When the (100) face of AgCo2Cu4 [C2/m] (15.8 Å film) is calculated with DFT-PBE, the vacuum work function is 4.5 eV. We ran DFT (LDA) on α-mercury(I) molybdate and found that its effective mass of electrons is 0.60 m₀. When the (100) face of FeNi3 [I4/mmm] (3.5 Å film) is calculated with PW91, the magnetization M is 1.3 μB/atom. When the (11-20) surface of In5P3Sb2 [R3m] (8.7 Å film) is calculated with PBE0, the calculated lowest direct bandgap is 2.200 eV. We ran DFT-PBE on NiH [Fm-3m] and found that its average Fermi velocity is 4.073 10⁵ m/s. We ran DFT (LDA) on P_Te (next to 3 Bi) in BiGeSbTe4 [R3m] (1 in 16) and found that its calculated largest spacing between adjacent energy levels near the Fermi level is 0.460 eV and its calculated E_LUMO − E_HOMO is 0.000 eV. Measurements on undoped BiGeSbTe4 (trigonal, R-3m) find a band gap of 0.2 eV. When Al4F3N3 [C2] is calculated with PET-MAD-S 1.6+D3(BJ) (machine-learned potential), the B0 is 147 GPa. When Mg4O8SiSn [F-43m] is calculated with DFT-PBE, the Hill-averaged shear modulus GH is 75.99 GPa, the Young's modulus (Voigt–Reuss–Hill average) is 193.6 GPa, the frequency of the highest optical mode at Γ in the computed cell is 746.7 cm^-1, the isotropic Poisson ratio (VRH) is 0.274, the vL (polycrystal) is 7.767 km/s and the S-wave velocity of the polycrystalline material is 4.334 km/s. When STaTe3Zr [Pm] is calculated with r2SCAN+rVV10 (remark: doubtful: it includes the strain energy of another functional's geometry), the ΔH_mix relative to TaZrS4 (P2/m) and TaZrTe4 (P2/m) is 23.81 meV per atom. We ran DFT-PBE on the (110) surface of tetragonal SrC2 [I4/mmm] (5.8 Å film) and found that its EA is 2.6 eV. We ran DFT-PBEsol on Ag2Au3Eu [P6/mmm] and found that its E_f is -0.3 eV atom⁻¹. We ran DFT-PBE on the (100) face of tetragonal lanthanum orthovanadate (7.5 Å film) and found that its EA is 3.8 eV.